- Ti3Cu4In [P4/mmm]: DFT-r2SCAN states at the Fermi level 0.56 per eV per atom
- orthorhombic Ca3Ga2Ir [Pnma]: DFT-r2SCAN states at the Fermi level 0.62 per eV per atom
- orthorhombic ordered Hf0.5Zr0.5Co [Cmcm]: DFT-r2SCAN states at the Fermi level 0.45 per eV per atom
- orthorhombic Cr6V5W [Cmmm]: DFT-r2SCAN states at the Fermi level 0.84 per eV per atom